DFT results

Cd4GeSe6 (space group Cc, no. 9), In atom occupying a Cd lattice site (InCd) (site 2 of 4), 1 of 16 replaced / r²SCAN+D3(BJ) (remark: doubtful: it includes the strain energy of another functional's geometry) / substitution energy 0.74 eV
Si2GeSn (space group P1, no. 1), Mg atom occupying a Sn lattice site (MgSn) (next to 4 Si), 1 of 8 replaced / DFT-PBEsol / substitution energy 0.33 eV